First-principles data

PBEsol + spin-orbit coupling + Landauer transport run on the (21-32) twin boundary in WC-type WC (remark: the same calculation in r2SCAN missed its lab check on pure metals' clean boundaries) finished: area-normalized resistance = 7.67 fΩ m², mean probability of electron backscattering at the interface = 68.1 %, specific Landauer conductance (per unit area) = 0.08884 ×10¹⁵ S/m²
PBEsol + spin-orbit coupling + Landauer transport run on C11b WSi2 (-4 7 -1)/(1 -6 13) 67° asymmetric grain boundary (remark: the same calculation in r2SCAN missed its lab check on pure metals' clean boundaries; sensitive to the cell, as the crystal has few channels) finished: area-normalized resistance = 41.5 fΩ m², mean electron reflectivity seen from the (-4 7 -1) grain = 84.6 %, mean electron reflectivity seen from the (1 -6 13) grain = 87.4 %, specific Landauer conductance (per unit area) = 0.02073 ×10¹⁵ S/m²
r²SCAN + Landauer transport run on junction of (0001)-oriented hcp osmium with (110)-oriented bcc tungsten, listed bottom to top, common cell with 15:14 surface unit cells, peak strain 1%, successive crystals' close-packed directions rotated 11° (remark: this method missed its lab check; an idealized interface) finished: area-normalized resistance = 1.25 fΩ m², mean electron reflection probability for incidence from the lower Os = 68.3 %, average probability that an electron coming from the upper W is reflected = 44.6 %, specific Landauer conductance (per unit area) = 0.4530 ×10¹⁵ S/m²
r²SCAN + Landauer transport run on Σ31 (651)[-111] symmetric tilt grain boundary in fcc Rh (remark: this method missed its lab check; may not be converged) finished: area-normalized resistance = 0.330 fΩ m², mean probability of electron backscattering at the interface = 43.4 %, specific Landauer conductance (per unit area) = 1.313 ×10¹⁵ S/m²
r²SCAN + Landauer transport run on CSL Σ=3 asymmetric tilt boundary in fcc Ir, with (331) of one grain facing (5 5 11) of the other and a common [1-10] tilt axis (remark: this method missed its lab check; may not be converged) finished: area-normalized resistance = 0.257 fΩ m², mean electron reflectivity seen from the (331) grain = 33.4 %, mean electron reflectivity seen from the (5 5 11) grain = 34.2 %, specific Landauer conductance (per unit area) = 1.318 ×10¹⁵ S/m²
r²SCAN + Landauer transport run on Si-terminated fluorite NiSi2(111) / about 10 Å of melt-quenched TiN / Si-terminated fluorite NiSi2(111) junction, minimum-energy sample among 3 small ones, layers listed bottom up, close-packed directions aligned, leads in twin orientation (remark: this method missed its lab check on sharp joins of pure metals; a learned potential made the glass) finished: area-normalized resistance = 9.07 fΩ m², mean probability of electron backscattering at the interface = 83.7 %, specific Landauer conductance (per unit area) = 0.09231 ×10¹⁵ S/m²
r²SCAN + Landauer transport run on interface between fcc Ir(111) and CsCl-type RhAl(110), bottom-up, matched 15:8 in-plane cells, ≤ 1.6% lattice strain, aligned close-packed directions (remark: this method missed its lab check on sharp joins of pure metals; an idealized interface) finished: area-normalized resistance = 2.39 fΩ m², mean electron reflection probability for incidence from the lower Ir = 86.0 %, average reflection probability of electrons arriving from the overlying RhAl = 38.6 %, specific Landauer conductance (per unit area) = 0.2608 ×10¹⁵ S/m²
LAK + Landauer transport run on asymmetric 38.8° grain boundary (-8 -11 10)/(16 -5 -2) (Σ95) in L12 Al3Sc (remark: the same calculation in r2SCAN missed its lab check on pure metals' clean boundaries) finished: area-normalized resistance = 1.95 fΩ m², mean electron reflectivity seen from the (-8 -11 10) grain = 51.1 %, mean electron reflectivity seen from the (16 -5 -2) grain = 53.4 %, specific Landauer conductance (per unit area) = 0.2687 ×10¹⁵ S/m²
LAK + Landauer transport run on W-terminated WC-type WC(0001) / fcc Ir(111) junction, listed bottom to top, common cell with 12:13 surface unit cells, peak strain 1.5%, successive crystals' close-packed directions rotated 16° (remark: the same calculation in r2SCAN missed its lab check on sharp joins of pure metals; an idealized interface) finished: area-normalized resistance = 6.49 fΩ m², average reflection probability for electrons incident from the lower WC = 46.7 %, average probability that an electron coming from the upper Ir is reflected = 94.0 %, specific Landauer conductance (per unit area) = 0.1084 ×10¹⁵ S/m²
r²SCAN + Landauer transport run on Σ7 (21-30)[0001] symmetric tilt grain boundary in hcp Ru (remark: this method missed its lab check) finished: area-normalized resistance = 0.577 fΩ m², mean probability of electron backscattering at the interface = 45.8 %, specific Landauer conductance (per unit area) = 0.7939 ×10¹⁵ S/m²
LAK + Landauer transport run on Σ5 (210)[001] symmetric tilt grain boundary in CsCl-type RuAl (remark: the same calculation in r2SCAN missed its lab check on pure metals' clean boundaries) finished: area-normalized resistance = 1.94 fΩ m², mean probability of electron backscattering at the interface = 72.1 %, specific Landauer conductance (per unit area) = 0.3709 ×10¹⁵ S/m²
PBEsol + spin-orbit coupling + Landauer transport run on the asymmetric 52.2° grain boundary (5 -11 3)/(-5 -9 7) (Σ31) in bcc W (remark: the same calculation in r2SCAN missed its lab check) finished: area-normalized resistance = 1.57 fΩ m², mean electron reflectivity seen from the (5 -11 3) grain = 55.5 %, mean electron reflectivity seen from the (-5 -9 7) grain = 55.0 %, specific Landauer conductance (per unit area) = 0.3509 ×10¹⁵ S/m²